[DFT-r2SCAN] SrAgZn (P-6m2): density of electronic states at εF = 0.57 per eV per atom
[DFT-r2SCAN] Pd₂MnTe₂ (No. 72): density of electronic states at εF = 0.37 per eV per atom